Calculated properties

- Hf3TiSi2Ge2 in Fmmm: LDA (remark: doubtful: it includes the strain energy of another functional's geometry) energy relative to the composition-weighted average of Ti2SiGe and Hf2SiGe in their Pmmm forms 18.68 meV per atom